With DFT-r2SCAN, we obtain for Co_Ni× (site 2 of 2) in CoNi3Si8 (space group No. 47) (cell size N_atoms = 24) a density of states N(E) averaged over approximately EF ± 0.4 eV of 0.151 states/eV per atom. With DFT-r2SCAN, we obtain for a neutral Ga-on-Bi antisite in zinc-blende GaBi (space group F-43m) (32-atom cell) (remark: doubtful) a density of states N(E) averaged over approximately EF ± 0.4 eV of 0.197 states/eV per atom. With DFT-PBE, we obtain for Vac_N× (site 7 of 7) in Hf5N7TiZr (space group No. 8) (cell size N_atoms = 42) a density of states N(E) averaged over approximately EF ± 0.4 eV of 0.340 states/eV per atom. Calculations on Mn_Mo in AlBMo (space group No. 15) (1/10 substitution) with DFT-r2SCAN yield a density of states N(E) averaged over approximately EF ± 0.4 eV of 0.243 states/eV per atom, a degree of spin polarisation around EF of 13.19 % and a max. atomic spin moment ms of 2.708 Bohr magnetons. With DFT-PBEsol, we obtain for Cs_Ac in fcc Ac (doped with 3.7% cesium) (remark: doubtful) a density of states N(E) averaged over approximately EF ± 0.4 eV of 1.586 states/eV per atom. Calculations on Pd_Ru in PtRu2 (space group No. 71) (1/18 substitution) with DFT-r2SCAN yield a density of states N(E) averaged over approximately EF ± 0.4 eV of 0.883 states/eV per atom. Calculations on AlAsGaN (space group No. 156) (with -1% equibiaxial strain parallel to (0001) in the ordered crystal's frame) with DFT (LDA) yield a density of states N(E) averaged over approximately EF ± 0.4 eV of 0.138 states/eV per atom. With DFT (LDA), we obtain for Te substituting for P in CoP3 (space group Im-3) (8.33% Te) (remark: doubtful) a density of states N(E) averaged over approximately EF ± 0.4 eV of 0.261 states/eV per atom. Calculations on Vac_W× (site 2 of 3) in NbS8W3 (space group No. 25) (cell size N_atoms = 24) with GFN1-xTB (tight binding) yield a density of states N(E) averaged over approximately EF ± 0.4 eV of 0.526 states/eV per atom. With DFT-PBE, we obtain for Hf2Si4TiZr (space group No. 6) a density of states N(E) averaged over approximately EF ± 0.4 eV of 0.339 states/eV per atom. Calculations on the MnP-type PtSi (010) surface (t_film = 7.3 Å) with DFT (LDA) yield a density of states N(E) averaged over approximately EF ± 0.4 eV of 0.406 states/eV per atom. Calculations on Sb substituting for Se (next to 3 W) in TaWSe4 (space group P-6m2) (1 in 16) with PBE+D3(BJ) (remark: doubtful) yield a density of states N(E) averaged over approximately EF ± 0.4 eV of 0.508 states/eV per atom.